With RPBE, we obtain for karrooite (MgTi2O5) [Cmcm] (+3% biaxial strain in the (001) plane, other dimensions held) a computed smallest direct gap of 2.656 eV. As measured, unstrained MgTi2O5 (Cmcm) has a band gap of 3.6 eV (298 K).